{"compound": "CuInSiTe3Se", "space_group": "P1", "method": "DFT (PBEsol)", "heat of formation [eV atom⁻¹]": -0.2}
{"compound": "InAl3As4", "space_group": "I4/mmm", "method": "MS1", "density of electronic states g(E) within roughly 0.2 eV on either side of the Fermi level [states/eV per atom]": 0.458}
{"compound": "tin oxide (Sn6O)", "space_group": "P-31m", "method": "PET-OMAD-S (machine-learned potential)", "V/N [Å3/atom]": 23}
{"compound": "scandium silver copper silicide (ScAgCuSi)", "space_group": "F-43m", "method": "DFT (PBEsol)", "V/N [Å3/atom]": 15}
{"compound": "HfZrMoCu intermetallic", "space_group": "P4mm", "method": "hybrid DFT (HSE06)", "heat of formation [eV atom⁻¹]": -0.1}
{"compound": "MgRh2NiC", "space_group": "P4/mmm", "method": "DFT (PBEsol)", "heat of formation [eV atom⁻¹]": -0.3}
{"compound": "Nb5Cr intermetallic", "space_group": "Cmmm", "system": "-1.2% biaxial strain in the (010) plane", "method": "DFT (PBEsol)", "remark": "without LO-TO splitting", "ω_max(Γ) [cm⁻¹]": 250}
{"compound": "PdRb2OSe", "space_group": "Imm2", "system": "+5.4% shear strain between [010] and [001]", "method": "DFT (PBEsol)", "remark": "without LO-TO splitting", "ω_max(Γ) [cm⁻¹]": 416}
{"compound": "MgZn2Al3 intermetallic", "space_group": "P2/m", "method": "revTPSS", "computed band-gap energy [eV]": 0.0}
{"compound": "Pb5Se4Te", "space_group": "R-3m", "system": "at 6 GPa", "method": "DFT (r2SCAN)", "lowest zone-centre optic mode frequency (negative when imaginary) [cm⁻¹]": 38.63}
{"compound": "rubidium gold chloride (Rb3AuCl2)", "space_group": "I4/mmm", "method": "MS1", "computed lowest direct bandgap [eV]": 3.253}
{"compound": "yttrium zinc antimonide (YZn3Sb3)", "space_group": "P63/mmc", "method": "SevenNet-0 (machine-learned potential)", "remark": "without LO-TO splitting", "ω_max(Γ) [cm⁻¹]": 197}